Simulation summary

## RbNaCdO2 in C2/c, (001)-oriented surface, 9.6 Å thin film
r2SCAN results
surface energy per unit area: 0.54 J/m^2

## SrSn2Se3 in P-3m1, (10-10)-oriented surface, 14.8 Å thin film
SevenNet-0 (machine-learned potential) results
surface energy per unit area: 0.29 J/m^2

## YPtAg in Cmcm, (010)-oriented surface, 14.3 Å thin film
rev-vdW-DF2 results
remark: doubtful: it includes the strain energy of another functional's geometry
surface energy per unit area: 1.70 J/m^2

## Pt3Ag2 in R-3m, (10-11)-oriented surface, 4.8 Å thin film
r2SCAN results
surface energy per unit area: 1.67 J/m^2

## ScZrTe in P4/nmm, (001)-oriented surface, 7.9 Å thin film
mBEEF results
remark: doubtful: it includes the strain energy of another functional's geometry
surface energy per unit area: 1.07 J/m^2

## LuYO4 in Cm, (010)-oriented surface, 5.4 Å thin film
r2SCAN+D3(BJ)-ATM results
surface energy per unit area: 1.72 J/m^2

## chalcopyrite ZnSiSb2, (110)-oriented surface, 8.5 Å thin film
HSE06 results
remark: doubtful: it includes the strain energy of another functional's geometry
surface energy per unit area: 0.60 J/m^2

## Au3Cu in R-3m, (11-20)-oriented surface, 7.1 Å thin film
PBEsol results
surface energy per unit area: 1.33 J/m^2

## KZnP in P6_3/mmc, (11-20)-oriented surface, 8.1 Å thin film
PBEsol results
surface energy per unit area: 0.59 J/m^2

## Ir2AuZn3 in P4/mmm, (110) surface, 6.5 Å film
PBEsol results
surface energy per unit area: 1.68 J/m^2

## Y3CuAl3Ge2 in P-62m, (10-10)-oriented surface, 12.0 Å thin film
LDA results
remark: doubtful: it includes the strain energy of another functional's geometry
surface energy per unit area: 1.38 J/m^2

## Ti4NbGa3 in I4/mcm, (101)-oriented surface, 11.2 Å thin film
HSE06 results
remark: doubtful: it includes the strain energy of another functional's geometry
surface energy per unit area: 2.02 J/m^2

## ordered Sn0.5Ge0.5Te in Cm, (010)-oriented surface, 10.7 Å thin film
optPBE-vdW results
remark: doubtful: it includes the strain energy of another functional's geometry
surface energy per unit area: 0.38 J/m^2

## Ca2PtO4 in Pbam, (100) surface, 14.3 Å film
r2SCAN results
surface energy per unit area: 2.02 J/m^2

## CaPtH4 in Immm, (100)-oriented surface, 3.9 Å thin film
PET-MAD-S 1.6 (machine-learned potential) results
surface energy per unit area: 0.41 J/m^2

## silicon carbide (SiC) in Amm2, (010)-oriented surface, 12.6 Å thin film
Tersoff (force field) results
remark: doubtful: the reference from which the result counts may be unsound
surface energy per unit area: 0.66 J/m^2
experimental value: SiC (hexagonal, P63mc): mean surface energy = 3 J/m²

## CoCu4Al5 in C2/m, (010) surface, 6.0 Å film
PET-OMat-S (machine-learned potential) results
surface energy per unit area: 1.45 J/m^2

## K2CdSiTe4 in I-42m, (100)-oriented surface, 12.7 Å thin film
PBEsol results
surface energy per unit area: 0.21 J/m^2

## Ga2NP in Cm, (010) surface, 7.0 Å film
HSE06 results
surface energy per unit area: 0.60 J/m^2

## Fe5Ni in C2/m, (010)-oriented surface, 3.6 Å thin film
PBEsol+SOC results
remark: not the ground state
surface energy per unit area: 2.83 J/m^2

## Ti2NbPd8 in C2/m, (100)-oriented surface, 13.2 Å thin film
HSE06 results
remark: doubtful: it includes the strain energy of another functional's geometry
surface energy per unit area: 2.08 J/m^2

## Pt4Pd5Ge4 in I4/m, (101)-oriented surface, 3.7 Å thin film
PET-OMat-S (machine-learned potential) results
surface energy per unit area: 1.16 J/m^2

## ThCuPO in P4/nmm, (100) surface, 11.6 Å film
HSE06 results
remark: doubtful: it includes the strain energy of another functional's geometry
surface energy per unit area: 1.51 J/m^2

## SnSi8C in R3m, (11-20)-oriented surface, 5.6 Å thin film
r2SCAN results
remark: doubtful: it includes the strain energy of another functional's geometry
surface energy per unit area: 0.93 J/m^2